Calculated properties

[r²SCAN] tetragonal ordered Hf0.25Ti0.75N (No. 123): DOS within ~0.4 eV of EF = 0.406 states/eV per atom
[BLYP] TiCoSi (P-62m): DOS within ~0.4 eV of EF = 0.803 states/eV per atom
[PBE] orthorhombic ordered WGe0.75Si1.25 (No. 38), Mo_W center (next to 2 Ge and 8 Si), 8.33% Mo-doped: DOS within ~0.4 eV of EF = 0.184 states/eV per atom
[PBEsol] rhombohedral PtAuZn2Ge2 (No. 160): DOS within ~0.4 eV of EF = 0.366 states/eV per atom